First-principles data

With hybrid DFT (HSE06), we obtain for ZnAl2SiAs4 (I-42m) a theoretical least direct gap of 1.95 eV, a theoretical band gap with spin-orbit coupling of 1.87 eV, a density of 4.16 g/cm³ and an energy above competing phases of 5 meV/atom.
Calculations on Sc6TaTe7I7 (R32) (scheme: MBD-FI, parts: layers) with HSE06 without dispersion (on r2SCAN+D4's structures) yield an exfoliation energy in HSE06 without a dispersion term of -0.5 meV/Å².
Calculations on Yb3Ni7B2 (P63/mmc) with DFT (r2SCAN) yield a volume of 12.8 Å³/atom.
Calculations on Na2LiBa4AgTe4F4 (P222) with DFT (r2SCAN) yield a density of 5.12 g/cm³, an energy above competing phases of 28 meV/atom and a cohesive energy of 4.16 eV/atom.